Computed values

Ru/o-Hf0.5Zr0.5O2/Ru stack in short circuit ((001)-oriented Pca2_1 film, (0001)-oriented metal), 8 cation planes thick, ordered alloy, hcp Ru strained to fit the film, abrupt single-domain model, polarization counted from cubic fluorite, polarized from bottom to top, with one O moved from the film's outermost layer into the electrode at the top interface, one per 79 Å², neutral cell / r2SCAN+rVV10 (remark: not checked against measurements; the electrode is strained by up to 5.9%) / distance between the vacant site and its nearest Zr neighbour in the relaxed structure: 2.36 Å / distance between the vacant site and its nearest Ru neighbour in the relaxed structure: 2.35 Å / distance between the vacant site and its nearest O neighbour in the relaxed structure: 2.56 Å / distance between the vacant site and its nearest Hf neighbour in the relaxed structure: 1.92 Å / shortest O–Ru separation of the relocated O after relaxation: 1.95 Å